Crystal & Symmetry & Case & Functional & Remark & Result \\
\hline
PbSi$_2$ & No. 8 & - & RPBE & - & density of states within about 0.4 eV of the Fermi energy 0.228 states/eV per atom \\
In$_2$Al$_4$NSb$_5$ & No. 156 & - & DFT (PBEsol) & - & density of states within about 0.4 eV of the Fermi energy 0.154 states/eV per atom \\
TaMo$_3$S$_6$Se$_2$ & No. 6 & - & GFN1-xTB (tight binding) & - & density of states within about 0.4 eV of the Fermi energy 0.343 states/eV per atom \\
HfNbAlC & No. 164 & - & DFT (PBEsol) & - & density of states within about 0.4 eV of the Fermi energy 0.343 states/eV per atom \\
Cr$_2$SO$_9$ & No. 65 & - & DFT (PBE) & - & density of states within about 0.4 eV of the Fermi energy 0.478 states/eV per atom; spin polarization ratio near the Fermi energy -25.38 %; maximum atom-resolved spin moment 0.318 μ_B \\
Hf$_3$Nb$_2$Mo$_3$N$_8$ & No. 6 & +3% axial strain along [100] at fixed cross-section & rVV10 & - & density of states within about 0.4 eV of the Fermi energy 0.412 states/eV per atom \\
TiMo$_2$N$_3$ & No. 187 & - & RPBE & - & density of states within about 0.4 eV of the Fermi energy 0.448 states/eV per atom \\
TaNb2WO8 & P-1 & -3% uniaxial strain along [010], other dimensions held & DFT (PBEsol) & - & density of states within about 0.4 eV of the Fermi energy 0.407 states/eV per atom; E$_{strained}$ − E$_{unstrained}$ 13.59 meV per atom; stress along the uniaxial loading direction (positive for tension) -13.29 GPa \\
HfNbTi2O8 & Cmm2 & at 5 GPa & r2SCAN meta-GGA & doubtful & density of states within about 0.4 eV of the Fermi energy 0.290 states/eV per atom; spin polarization ratio near the Fermi energy 69.79 % \\
Ta$_2$Nb$_2$V$_2$C$_5$N & No. 6 & - & DFT (PBEsol) & - & density of states within about 0.4 eV of the Fermi energy 0.473 states/eV per atom \\
SnSi7 & P21/m & +0.8% uniaxial strain along [001] & GFN1-xTB (tight binding) & - & density of states within about 0.4 eV of the Fermi energy 0.132 states/eV per atom; E$_{strained}$ − E$_{unstrained}$ 0.592 meV per atom; stress along the uniaxial loading direction (positive for tension) 0.917 GPa \\
PbC$_3$O$_8$ & No. 65 & - & DFT (PBE) & - & density of states within about 0.4 eV of the Fermi energy 0.477 states/eV per atom \\
PdSeS & No. 29 & (001) biaxial strain, ε$_∥$ = +2%, ε$_⊥$ = 0 & rev-vdW-DF2 & doubtful & density of states within about 0.4 eV of the Fermi energy 0.233 states/eV per atom \\
Mg$_{10}$GeBi & No. 5 & biaxially strained by +2.4% in the (001) plane & DFT (PBE) & - & density of states within about 0.4 eV of the Fermi energy 0.440 states/eV per atom; mean in-plane stress σ$_∥$ (positive = tensile) 1.202 GPa \\
CuGe$_2$Zn$_3$O$_6$ & No. 99 & P = 1.5 GPa & DFT (PBEsol) & doubtful & density of states within about 0.4 eV of the Fermi energy 0.157 states/eV per atom \\
WMoTe4 & Pm & -3% biaxial strain in the (001) plane & rev-vdW-DF2 & - & density of states within about 0.4 eV of the Fermi energy 0.281 states/eV per atom \\
W$_3$CrO$_{12}$ & No. 47 & - & DFT (PBEsol) & - & density of states within about 0.4 eV of the Fermi energy 0.357 states/eV per atom \\
HfW$_3$Mo$_2$N$_6$ & No. 12 & P = 6 GPa & DFT (PBE) & - & density of states within about 0.4 eV of the Fermi energy 0.370 states/eV per atom \\
WMoSi4 & Cmme & - & LDA (VWN) & - & density of states within about 0.4 eV of the Fermi energy 0.119 states/eV per atom \\
Hf$_2$Co$_{12}$P$_7$ & No. 174 & FM & PW91 & - & density of states within about 0.4 eV of the Fermi energy 0.736 states/eV per atom; spin polarization ratio near the Fermi energy -13.01 %; maximum atom-resolved spin moment 0.622 μ_B \\
MgCo6Si6 & P6/mmm & on the lattice of MgCo6Ge6 & r2SCAN meta-GGA & - & density of states within about 0.4 eV of the Fermi energy 0.452 states/eV per atom \\
TiSSe & No. 187 & ordered, space group P-6m2, 0% unlike pairs & PBE+D3(BJ) & - & density of states within about 0.4 eV of the Fermi energy 0.410 states/eV per atom \\
Ni$_5$Ge$_3$ & No. 15 & - & optB86b-vdW & - & density of states within about 0.4 eV of the Fermi energy 0.525 states/eV per atom \\
Fe$_2$HfSi$_2$ & No. 57 & biaxially strained by -1.5% in the (100) plane & DFT (PBE) & - & density of states within about 0.4 eV of the Fermi energy 0.626 states/eV per atom; spin polarization ratio near the Fermi energy -5.25 %; maximum atom-resolved spin moment 1.137 μ_B; mean in-plane stress σ$_∥$ (positive = tensile) -6.615 GPa \\